Relaxed structures from a DFT study of these cases:
- bis(ethylcyclopentadienyl)ruthenium adsorbed on a full inhibitor layer of butylphosphonic acid (bound by BuPO3H2 + OH* → PC4H10O3* + H2O; 3.8 per nm²) on a disordered RuO2 layer on Ru(0001), with 3.8 OH per nm² (a model of ruthenium's native oxide)
- the reaction Ru(EtCp)2 → C14H17Ru* + H* (by C-H scission; Ru(EtCp)2 = bis(ethylcyclopentadienyl)ruthenium) at a full inhibitor layer of butylphosphonic acid (bound by BuPO3H2 + OH* → PC4H10O3* + H2O; 3.8 per nm²) on a disordered RuO2 layer on Ru(0001), with 3.8 OH per nm² (a model of ruthenium's native oxide)
- the reaction [C4H10O3P]H* + Ru(EtCp)2 → [C4H10O3P]Ru(EtCp)* + EtCpH (Ru(EtCp)2 = bis(ethylcyclopentadienyl)ruthenium) at a full inhibitor layer of butylphosphonic acid (bound by BuPO3H2 + OH* → PC4H10O3* + H2O; 3.8 per nm²) on a disordered RuO2 layer on Ru(0001), with 3.8 OH per nm² (a model of ruthenium's native oxide)
- bis(ethylcyclopentadienyl)ruthenium adsorbed on a full inhibitor layer of butylphosphonic acid (bound by BuPO3H2 + OH* → PC4H10O3* + H2O; 3.8 per nm²), less one molecule per cell, on a disordered RuO2 layer on Ru(0001), with 3.8 OH per nm² (a model of ruthenium's native oxide)
- the reaction Ru(EtCp)2 → C14H17Ru* + H* (by C-H scission; Ru(EtCp)2 = bis(ethylcyclopentadienyl)ruthenium) at a full inhibitor layer of butylphosphonic acid (bound by BuPO3H2 + OH* → PC4H10O3* + H2O; 3.8 per nm²), less one molecule per cell, on a disordered RuO2 layer on Ru(0001), with 3.8 OH per nm² (a model of ruthenium's native oxide)
- the reaction [C4H9O3P]H* + Ru(EtCp)2 → [C4H9O3P]Ru(EtCp)* + EtCpH (Ru(EtCp)2 = bis(ethylcyclopentadienyl)ruthenium) at a full inhibitor layer of butylphosphonic acid (bound by BuPO3H2 + OH* → PC4H10O3* + H2O; 3.8 per nm²), less one molecule per cell, on a disordered RuO2 layer on Ru(0001), with 3.8 OH per nm² (a model of ruthenium's native oxide)
- the reaction O-H* + Ru(EtCp)2 → O-Ru(EtCp)* + EtCpH (Ru(EtCp)2 = bis(ethylcyclopentadienyl)ruthenium) at a full inhibitor layer of butylphosphonic acid (bound by BuPO3H2 + OH* → PC4H10O3* + H2O; 3.8 per nm²), less one molecule per cell, on a disordered RuO2 layer on Ru(0001), with 3.8 OH per nm² (a model of ruthenium's native oxide)

They can include metastable forms and reference structures, such as a clean host or a free molecule. Learned potentials proposed many of the starting structures, and made any amorphous part.

A slab (C24H60O47P6Ru91, net moment 3.8 μB), relaxed in r2SCAN+rVV10 with the first 25 atoms held:
228
Lattice="13.485 0 0 -6.7425 11.6784 0 0 0 30" pbc="T T F"
Ru 1.348 0.779 6
Ru 4.045 0.779 6
Ru 6.742 0.779 6
Ru 9.439 0.779 6
Ru 12.136 0.779 6
Ru 0 3.114 6
Ru 2.697 3.114 6
Ru 5.394 3.114 6
Ru 8.091 3.114 6
Ru 10.788 3.114 6
Ru -1.349 5.45 6
Ru 1.348 5.45 6
Ru 4.045 5.45 6
Ru 6.742 5.45 6
Ru 9.439 5.45 6
Ru -2.697 7.786 6
Ru 0 7.786 6
Ru 2.697 7.786 6
Ru 5.394 7.786 6
Ru 8.091 7.786 6
Ru -4.046 10.121 6
Ru -1.349 10.121 6
Ru 1.348 10.121 6
Ru 4.045 10.121 6
Ru 6.742 10.121 6
Ru 5.386 1.557 8.025
Ru -1.344 3.915 8.035
Ru 1.347 3.889 8.034
Ru 6.741 3.887 8.038
Ru 9.424 3.882 8.005
Ru -2.677 6.233 8.034
Ru -0.026 6.24 8.042
Ru 8.075 6.247 8.043
Ru -4.04 8.541 8.02
Ru 1.352 8.576 8.046
Ru 6.74 8.554 8.014
Ru -5.374 10.92 8.024
Ru -2.696 10.9 8.049
Ru 5.377 10.921 8.04
Ru 0.018 1.543 8.062
Ru 2.688 1.564 8.096
Ru 8.091 1.568 8.075
Ru 10.795 1.553 8.051
Ru 4.039 3.893 8.064
Ru 2.724 6.23 8.055
Ru 5.391 6.219 8.066
Ru -1.349 8.577 8.069
Ru 4.066 8.588 8.067
Ru -0.007 10.868 8.064
Ru 2.694 10.876 8.096
Ru 10.725 3.096 10.038
Ru 9.419 5.447 10.026
Ru 1.328 5.507 10.035
Ru 6.786 10.265 10.018
Ru 6.725 0.729 10.109
Ru 5.407 3.086 10.089
Ru -0.051 3.19 10.059
Ru 6.762 5.417 10.113
Ru -2.697 7.785 10.117
Ru -0.005 7.787 10.116
Ru 2.759 7.764 10.116
Ru 8.171 7.807 10.118
Ru -4.05 10.115 10.063
Ru 1.337 0.811 10.236
Ru 4.077 0.861 10.165
Ru 9.471 0.852 10.159
Ru 12.184 0.853 10.167
Ru 2.605 3.15 10.198
Ru 8.058 3.056 10.198
Ru 4.092 5.437 10.17
Ru -1.326 5.454 10.227
Ru 5.405 7.7 10.156
Ru 1.251 10.005 10.197
Ru -1.359 10.094 10.214
Ru 4.225 10.067 10.247
O 2.644 10.752 11.375
O 9.449 2.539 11.554
O -0.723 4.146 11.771
O 9.421 5.187 11.935
O 6.96 0.333 12.034
O 1.169 5.888 12.019
O 4.136 1.238 12.096
O 12.111 1.278 12.122
O 2.165 3.369 12.139
O 6.774 5.207 12.129
O 5.546 7.506 12.1
O 2.961 7.732 12.078
O 8.47 7.778 12.129
O 5.069 10.038 12.132
O -2.336 10.131 12.054
O 1.314 1.016 12.242
Ru 6.788 8.974 12.194
Ru 6.502 11.423 12.297
Ru -3.905 11.468 12.254
Ru 6.905 2.166 12.429
Ru 4.069 3.232 12.385
O 4.119 5.245 12.431
Ru -0.252 7.37 12.64
Ru -2.922 8.174 12.668
Ru -2.263 5.386 12.779
Ru 1.896 9.262 12.769
O -5.447 10.305 12.777
Ru -0.492 10.347 12.859
Ru 0.713 4.337 13.16
Ru 8.162 6.018 13.201
O 5.663 3.041 13.348
Ru 2.599 6.303 13.308
Ru 8.879 2.687 13.541
Ru 5.697 6.166 13.464
O 10.046 1.2 13.632
O 10.835 3.668 13.576
O -1.287 8.632 13.626
O -0.602 5.726 13.777
O -3.417 6.621 13.763
O 1.26 7.706 13.826
Ru 11.765 2.009 13.939
O -0.092 2.925 14.035
O 0.994 10.34 13.957
O 8.297 4.38 14.091
O 3.479 9.463 14.152
O 5.677 0.102 14.256
O -3.512 11.246 14.281
O 12.576 0.123 14.435
O 7.125 7.112 14.378
O 4.063 7.003 14.537
O 2.091 4.717 14.685
H 2.051 0.064 14.981
P 4.375 0.36 15.012
O 5.711 4.881 15.026
O 4.028 1.836 15.113
H 3.068 11.341 15.149
P 3.821 8.435 15.247
H -3.035 9.008 15.425
O 8.533 2.214 15.491
O 7.083 9.884 15.481
O 1.329 0.496 15.565
P 6.758 11.376 15.618
H 6.191 9.27 15.673
O 11.081 2.235 15.871
H 2.841 2.5 15.914
H -0.483 4.157 15.882
H -1.09 7.479 15.938
O 5.061 8.748 16.029
O 9.757 0.006 16.063
H 5.049 2.709 16.065
H 1.739 9.133 16.054
P 9.73 1.578 16.222
P 1.846 4.471 16.24
H -2.635 6.689 16.223
H 1.902 7.393 16.237
H -0.782 9.882 16.205
H 8.238 4.455 16.343
C 2.42 8.339 16.376
C -2.662 8.858 16.444
O 2.168 2.973 16.494
P 5.927 4.671 16.512
H -0.128 5.695 16.649
C -1.989 7.501 16.56
C 0.111 4.629 16.662
C -2.247 11.387 16.684
O 5.567 3.167 16.791
H 7.824 7 16.763
C -1.69 9.972 16.813
C 7.594 4.868 17.122
O 2.651 5.428 17.052
H -3.546 8.91 17.09
H -3.237 11.479 17.144
C 12.777 0.068 17.2
H 5.147 0.426 17.196
H 12.482 1.119 17.192
H 4.042 5.519 17.246
H 5.128 11.14 17.272
O 5.072 5.592 17.405
C 8.054 6.268 17.544
H 9.147 6.23 17.611
H -1.69 7.302 17.594
C 2.791 8.519 17.844
H 7.306 1.635 17.871
H -1.374 9.824 17.853
C 9.454 1.748 17.975
C -0.242 4.003 18.021
H 7.649 4.185 17.978
H 3.312 9.472 17.975
H 8.096 0.08 18.084
H 0.166 2.988 18.066
H -1.333 3.898 18.056
H 1.142 0.429 18.231
H 9.498 2.815 18.213
H 3.487 7.735 18.154
H 7.36 10.427 18.276
C -6.476 11.461 18.344
C 8.12 1.129 18.4
H 0.862 9.282 18.397
H 10.297 1.267 18.484
H 1.019 7.542 18.54
C 1.544 8.486 18.717
H 8.37 8.722 18.742
H 6.465 7.038 18.784
C 7.51 6.742 18.891
C 0.223 4.797 19.235
H 1.3 4.976 19.173
H -0.254 5.784 19.216
H 4.368 10.913 19.37
C 8.334 7.893 19.452
H 7.523 5.906 19.601
H -4.119 7.585 19.641
C 13.12 0.01 19.716
H 12.778 1.05 19.788
H 5.727 1.068 19.807
C 7.886 1.209 19.902
H 5.524 9.699 19.897
C 5.224 10.743 20.026
H -0.199 11.192 19.998
H 7.901 2.258 20.22
C 1.858 8.636 20.199
C 6.564 0.565 20.297
H 8.714 0.715 20.426
H 7.919 8.273 20.387
H 2.356 9.588 20.4
C -0.113 4.088 20.54
H 2.525 7.838 20.537
H -6.328 11.571 20.475
H 0.414 3.134 20.61
H -1.185 3.881 20.612
H 0.953 8.598 20.809
H 4.875 10.869 21.053
H 6.399 0.609 21.374
H 0.169 4.688 21.407

A slab (C24H60O47P6Ru91, net moment 3.7 μB), relaxed in r2SCAN+rVV10 with the first 25 atoms held:
228
Lattice="13.485 0 0 -6.7425 11.6784 0 0 0 30" pbc="T T F"
Ru 1.348 0.779 6
Ru 4.045 0.779 6
Ru 6.742 0.779 6
Ru 9.439 0.779 6
Ru 12.136 0.779 6
Ru 0 3.114 6
Ru 2.697 3.114 6
Ru 5.394 3.114 6
Ru 8.091 3.114 6
Ru 10.788 3.114 6
Ru -1.349 5.45 6
Ru 1.348 5.45 6
Ru 4.045 5.45 6
Ru 6.742 5.45 6
Ru 9.439 5.45 6
Ru -2.697 7.786 6
Ru 0 7.786 6
Ru 2.697 7.786 6
Ru 5.394 7.786 6
Ru 8.091 7.786 6
Ru -4.046 10.121 6
Ru -1.349 10.121 6
Ru 1.348 10.121 6
Ru 4.045 10.121 6
Ru 6.742 10.121 6
Ru 5.386 1.558 8.024
Ru -1.343 3.915 8.034
Ru 1.347 3.889 8.035
Ru 6.741 3.886 8.038
Ru 9.423 3.882 8.004
Ru -2.677 6.233 8.035
Ru -0.026 6.24 8.043
Ru 8.075 6.247 8.043
Ru -4.04 8.542 8.02
Ru 1.352 8.576 8.045
Ru 6.74 8.554 8.015
Ru -5.374 10.92 8.024
Ru -2.697 10.9 8.049
Ru 5.377 10.921 8.04
Ru 0.018 1.544 8.063
Ru 2.687 1.565 8.097
Ru 8.091 1.568 8.075
Ru 10.795 1.552 8.05
Ru 4.039 3.892 8.064
Ru 2.724 6.229 8.056
Ru 5.391 6.219 8.066
Ru -1.349 8.576 8.068
Ru 4.065 8.589 8.067
Ru -0.007 10.867 8.062
Ru 2.694 10.876 8.096
Ru 10.727 3.097 10.036
Ru 9.418 5.447 10.026
Ru 1.328 5.506 10.038
Ru 6.786 10.267 10.019
Ru 6.725 0.728 10.106
Ru 5.408 3.084 10.091
Ru -0.053 3.191 10.06
Ru 6.762 5.419 10.113
Ru -2.697 7.784 10.117
Ru -0.005 7.787 10.117
Ru 2.758 7.764 10.115
Ru 8.171 7.807 10.117
Ru -4.051 10.116 10.062
Ru 1.338 0.81 10.238
Ru 4.076 0.861 10.166
Ru 9.471 0.853 10.158
Ru 12.184 0.854 10.168
Ru 2.604 3.15 10.202
Ru 8.055 3.055 10.2
Ru 4.091 5.437 10.172
Ru -1.326 5.455 10.23
Ru 5.404 7.702 10.154
Ru 1.251 10.004 10.195
Ru -1.361 10.093 10.21
Ru 4.225 10.068 10.246
O 2.643 10.749 11.374
O 9.453 2.545 11.548
O -0.725 4.145 11.774
O 9.418 5.189 11.935
O 6.962 0.315 12.027
O 1.174 5.881 12.024
O 4.138 1.239 12.096
O 12.114 1.28 12.124
O 2.161 3.367 12.143
O 6.771 5.23 12.121
O 5.54 7.515 12.099
O 2.959 7.734 12.077
O 8.471 7.779 12.129
O 5.071 10.041 12.131
O -2.338 10.125 12.054
O 1.317 1.016 12.244
Ru 6.79 8.976 12.194
Ru 6.504 11.425 12.3
Ru -3.904 11.467 12.256
Ru 6.895 2.147 12.421
Ru 4.066 3.233 12.387
O 4.118 5.247 12.422
Ru -0.247 7.365 12.64
Ru -2.922 8.168 12.668
Ru -2.266 5.384 12.78
Ru 1.893 9.26 12.767
O -5.446 10.305 12.784
Ru -0.495 10.337 12.857
Ru 0.709 4.33 13.165
Ru 8.161 6.02 13.201
O 5.683 3.078 13.324
Ru 2.607 6.304 13.308
Ru 8.868 2.684 13.527
Ru 5.691 6.179 13.463
O 10.035 1.195 13.615
O 10.824 3.665 13.568
O -1.287 8.624 13.625
O -0.605 5.724 13.778
O -3.419 6.618 13.768
O 1.264 7.703 13.829
Ru 11.75 2.009 13.937
O -0.107 2.925 14.042
O 0.989 10.334 13.958
O 8.289 4.378 14.087
O 3.477 9.476 14.14
O 5.683 0.114 14.241
O -3.506 11.258 14.284
O 12.575 0.128 14.444
O 7.123 7.126 14.371
O 4.067 7.019 14.538
O 2.117 4.699 14.675
H 2.058 0.109 14.967
P 4.383 0.387 14.993
O 5.704 4.9 15.031
O 4.035 1.866 15.061
H 3.068 11.313 15.129
P 3.834 8.458 15.239
H -2.92 9.054 15.44
O 1.337 0.56 15.537
O 8.489 2.181 15.461
O 7.118 9.936 15.538
P 6.774 11.427 15.628
H 6.229 9.318 15.69
O 11.031 2.225 15.859
H 2.897 2.525 15.916
H 5.067 2.727 16.042
H -0.927 7.589 15.971
O 5.082 8.779 16.002
O 2.993 11.66 16.04
H 1.761 9.168 16.064
P 9.685 1.552 16.2
H -0.367 3.772 16.167
P 1.889 4.486 16.237
H -2.458 6.755 16.223
H -0.704 10.004 16.246
H 8.236 4.416 16.347
H -0.247 5.521 16.257
H 1.923 7.428 16.262
C 2.443 8.375 16.384
O 2.272 3.01 16.539
P 5.932 4.679 16.513
C -2.552 8.916 16.461
C -1.837 7.58 16.577
C 0.157 4.591 16.662
H 7.844 6.986 16.689
C -2.235 11.455 16.68
O 5.577 3.17 16.778
C -1.626 10.064 16.838
O 2.659 5.488 17.029
C 7.604 4.868 17.113
H -3.441 8.935 17.1
H -3.233 11.516 17.128
C 12.803 0.166 17.203
H 5.125 0.527 17.187
H 12.495 1.213 17.159
H 4.05 5.543 17.251
H 5.16 11.233 17.302
O 5.081 5.59 17.42
H 9.183 6.23 17.525
C 8.088 6.273 17.484
H -1.547 7.379 17.614
H 7.243 1.547 17.82
C 2.837 8.57 17.846
C 9.384 1.716 17.95
H -1.324 9.94 17.885
H 7.647 4.215 17.993
H -2.137 5.019 17.997
H 3.33 9.541 17.962
H 8.067 0.014 18.077
H -1.813 3.309 18.129
H 3.566 7.812 18.144
H 1.165 0.596 18.208
H 9.398 2.784 18.185
C -0.052 4.516 18.179
H -6.079 10.591 18.338
C 8.062 1.07 18.368
H 0.87 9.228 18.407
C -6.442 11.622 18.355
H 10.232 1.26 18.472
C -1.519 4.285 18.525
H 0.549 3.704 18.604
H 0.308 5.439 18.643
H 1.153 7.514 18.641
H 8.353 8.785 18.559
H 6.519 7.044 18.745
C 7.577 6.787 18.827
C 1.615 8.501 18.752
C 8.377 7.989 19.306
H 4.427 11.043 19.398
H -4.058 7.726 19.466
H 7.644 5.983 19.571
C 13.148 0.23 19.714
H -0.706 1.263 19.726
H 5.659 0.97 19.76
C 7.812 1.183 19.867
C -1.793 4.355 20.02
H 5.616 9.911 20.023
H -0.219 11.127 20.008
C 5.278 10.949 20.076
H 7.791 2.241 20.153
H 10.644 4.146 20.247
H 7.985 8.394 20.241
C 1.956 8.759 20.212
C 6.508 0.51 20.272
H 2.376 9.76 20.344
H 8.651 0.732 20.41
H -1.559 5.346 20.415
H 0.444 0.176 20.478
H -1.183 3.632 20.568
H 2.699 8.042 20.57
H 1.076 8.68 20.854
H 4.91 11.134 21.086
H 6.333 0.584 21.346

A slab (C38H78O47P6Ru92, net moment 0.7 μB), relaxed in r2SCAN+rVV10 with the first 25 atoms held:
261
Lattice="13.485 0 0 -6.7425 11.6784 0 0 0 32.5" pbc="T T F"
Ru 1.348 0.779 6
Ru 4.045 0.779 6
Ru 6.742 0.779 6
Ru 9.439 0.779 6
Ru 12.136 0.779 6
Ru 0 3.114 6
Ru 2.697 3.114 6
Ru 5.394 3.114 6
Ru 8.091 3.114 6
Ru 10.788 3.114 6
Ru -1.349 5.45 6
Ru 1.348 5.45 6
Ru 4.045 5.45 6
Ru 6.742 5.45 6
Ru 9.439 5.45 6
Ru -2.697 7.786 6
Ru 0 7.786 6
Ru 2.697 7.786 6
Ru 5.394 7.786 6
Ru 8.091 7.786 6
Ru -4.046 10.121 6
Ru -1.349 10.121 6
Ru 1.348 10.121 6
Ru 4.045 10.121 6
Ru 6.742 10.121 6
Ru 10.806 1.537 8.044
Ru 5.386 1.563 8.031
Ru -1.341 3.913 8.021
Ru 1.347 3.903 8.025
Ru 6.737 3.896 8.05
Ru 9.421 3.874 7.991
Ru -2.678 6.236 8.03
Ru -0.015 6.239 8.042
Ru 2.71 6.23 8.038
Ru 8.064 6.245 8.047
Ru -4.047 8.548 8.023
Ru 1.344 8.577 8.041
Ru 6.744 8.552 8.048
Ru 0.021 1.534 8.058
Ru 2.677 1.565 8.08
Ru 8.089 1.574 8.066
Ru 4.038 3.88 8.062
Ru 5.396 6.225 8.077
Ru -1.349 8.581 8.066
Ru 4.074 8.587 8.06
Ru -5.4 10.904 8.051
Ru -2.714 10.897 8.051
Ru -0.016 10.861 8.068
Ru 2.675 10.889 8.075
Ru 5.411 10.892 8.063
Ru 10.749 3.091 10.013
Ru -0.051 3.189 10.04
Ru 9.423 5.425 9.994
Ru 6.724 0.729 10.09
Ru 4.053 0.835 10.12
Ru 9.472 0.865 10.132
Ru 5.395 3.086 10.107
Ru 4.054 5.425 10.127
Ru 1.358 5.53 10.053
Ru -2.693 7.777 10.095
Ru -0.001 7.787 10.132
Ru 2.75 7.78 10.071
Ru 8.153 7.818 10.123
Ru -4.077 10.106 10.062
Ru 12.173 0.877 10.17
Ru 2.604 3.143 10.19
Ru 8.04 3.061 10.191
Ru 6.743 5.438 10.157
Ru -1.336 5.453 10.176
Ru 5.465 7.704 10.193
Ru 1.255 10.015 10.193
Ru 6.636 10.019 10.175
Ru -1.407 10.093 10.224
Ru 4.136 10.123 10.192
Ru 1.368 0.893 10.277
O 2.631 10.805 11.392
O 9.488 2.528 11.521
O -0.594 4.134 11.77
O 5.46 10.085 11.773
O 9.52 5.162 11.882
O 6.933 0.339 12.003
O 3.09 7.998 11.995
O 4.056 1.098 12.061
O 12.237 1.226 12.122
O 1.355 5.972 12.086
O -2.427 10.07 12.06
O 2.156 3.43 12.151
O 4.023 5.235 12.228
O 6.703 5.326 12.193
O 5.665 7.591 12.169
O 8.753 7.723 12.182
O 1.405 1.191 12.3
Ru -4.081 11.4 12.295
Ru 6.798 11.48 12.253
Ru 6.941 2.156 12.435
Ru 4.012 3.106 12.399
Ru -2.134 5.363 12.687
Ru -0.092 7.448 12.664
Ru -2.778 8.077 12.66
Ru 1.938 9.445 12.77
Ru -0.545 10.382 12.858
O -5.518 10.083 12.955
Ru 8.353 5.945 13.149
Ru 0.756 4.402 13.176
O 5.683 3.052 13.285
Ru 2.85 6.564 13.275
Ru 8.986 2.631 13.448
Ru 5.331 6.127 13.368
O 10.859 3.677 13.526
O 10.178 1.16 13.614
O -0.543 5.792 13.731
Ru 7.598 8.376 13.703
O -1.178 8.663 13.678
O -3.241 6.51 13.766
Ru 11.855 2.055 13.904
O 8.22 4.296 13.945
O 1.477 7.837 13.853
O 0.946 10.445 13.958
O 5.533 0.217 14.149
O -0.056 3.029 14.065
O 3.596 9.799 14.075
O -3.589 11.138 14.324
O 12.965 0.401 14.498
O 6.94 6.655 14.514
O 3.649 1.889 14.647
O 4.216 7.348 14.579
O 2.007 5.233 14.714
O 5.981 9.159 14.757
P 4.213 0.48 14.855
P 4.491 8.893 14.908
O 5.166 4.743 15.139
H 3.112 11.497 15.123
H -2.566 8.396 15.242
H -4.693 11.117 15.157
O 8.6 2.233 15.439
H 7.133 6.495 15.467
C -4.816 8.476 15.467
H 3.515 2.716 15.696
H -0.636 6.604 15.668
H 8.41 4.57 15.84
P 0.061 0.294 15.914
O 11.157 2.348 15.862
C -3.435 8.558 15.858
O -5.401 11.159 15.938
O 9.917 0.135 16.055
P 1.575 5.754 16.147
P 9.806 1.722 16.216
H 1.291 2.222 16.193
H 0.498 7.839 16.2
H -0.881 10.195 16.343
H 6.614 0.075 16.378
C 0.155 6.818 16.384
O 3.517 3.384 16.536
P 4.87 4.201 16.504
H -2.508 4.822 16.543
C 4.464 0.137 16.613
H 2.989 8.406 16.552
C 3.904 8.999 16.611
H 4.842 11.392 16.554
H 5.928 2.112 16.676
C 7.919 8.715 16.675
H 6.853 8.758 16.724
C 0.485 1.784 16.781
H -0.344 2.485 16.791
H 7.074 3.377 16.835
C 8.759 4.959 16.782
O 2.724 6.43 16.817
H 3.573 10.011 16.802
O 5.769 11.235 16.838
H 1.928 3.865 16.906
O 1.129 4.445 16.889
H -3.095 11.171 16.944
C -0.914 11.162 16.86
Ru 9.149 7.04 17.139
H 4.355 1.072 17.161
C 6.089 3.07 17.169
C 10.132 5.096 17.156
C -3.366 8.951 17.233
H 3.868 5.856 17.34
H 5.218 7.535 17.541
O 4.71 5.284 17.611
C -4.695 9.07 17.747
H -0.825 5.62 17.85
C -0.392 6.62 17.809
C 4.749 8.494 17.776
H -2.456 9.114 17.787
C 7.951 5.415 17.876
H 6.876 5.485 17.905
H -1.225 7.319 17.917
H 0.909 9.436 17.906
C 9.471 1.875 17.961
H 5.551 9.204 17.978
H 8.465 1.461 18.075
H 1.596 11.033 18.056
H 1.888 0.885 18.169
C 0.928 1.41 18.208
H 9.404 2.939 18.195
C -0.556 10.967 18.329
C 10.154 5.626 18.483
C 0.835 10.369 18.469
H 10.558 0.116 18.612
H 0.206 0.698 18.62
C 6.074 2.958 18.705
H 11.434 1.622 18.828
H 3.082 7.679 18.85
H -1.286 10.321 18.826
H 6.135 0.247 18.854
C 10.44 1.165 18.902
H 1.818 3.259 18.913
C 8.813 5.821 18.935
H 6.826 2.215 18.991
H 1.34 6.022 18.956
C 0.547 6.773 19
H 1.042 7.742 18.967
C 3.917 8.351 19.045
H -5.773 10.419 18.963
H 4.358 1.674 19.096
H 6.437 3.901 19.116
H -2.462 5.852 19.076
C -5.128 9.544 19.099
C 1.025 2.566 19.199
H 0.095 3.146 19.182
H 4.027 3.391 19.22
H 3.48 9.326 19.297
C 4.776 2.627 19.435
H 1.091 10.156 19.509
H 7.726 8.785 19.568
H -3.407 10.756 19.625
H 5.124 6.832 19.989
C -3.975 9.911 20.023
H -3.28 9.075 20.144
C 4.729 7.825 20.22
C 9.944 1.223 20.342
C 8.408 6.246 20.307
C -0.2 6.635 20.322
H 7.38 6.615 20.284
H 8.935 0.795 20.383
H -0.641 5.639 20.426
H -1.009 7.368 20.4
H 5.575 8.481 20.446
H 2.225 1.456 20.616
C 1.302 2.041 20.601
H 9.844 2.27 20.648
H 9.036 7.076 20.644
H 0.498 1.384 20.942
C 5.035 2.565 20.936
H 7.921 4.237 20.988
H -4.34 10.192 21.012
H 4.219 11.107 21.01
H 4.122 7.741 21.123
H 5.787 1.806 21.174
H 0.468 6.786 21.172
C 10.86 0.478 21.301
H 11.859 0.918 21.305
H 1.406 2.852 21.324
H 5.411 3.525 21.301
C 8.524 5.091 21.305
H 9.56 4.754 21.386
H 4.132 2.328 21.498
H 10.48 0.506 22.324
H 8.188 5.394 22.299
